B2NP in P-4m2, No. 115 ([001] axis strained uniaxially by +1.5%) was studied in B3LYP, where its calculated bandgap equals 2.30 eV.